Computed values

Within mBEEF, Pt4CuGa(110) surface (space group C2/m) (film thickness 10.8 Å) is found to have a WF of 5.00 eV.
A Zn dopant on an Au site (next to 7 In and 1 Sb) in Au3In4Sb2 (space group P3m1) (1 out of 12) was studied in BEEF-vdW, where its electronic density of states near the Fermi level (within about 0.4 eV) equals 0.365 states/eV per atom.
LaTlSeTe(11-20) surface (space group R3m) (film thickness 6.7 Å) was studied in HSE12s+SOC, where its electron affinity χ equals 3.14 eV.
Within HSE, Ni substituting for W in HfWSi (space group Pnma) (1 in 8) is found to have an electronic density of states near the Fermi level (within about 0.4 eV) of 0.299 states/eV per atom.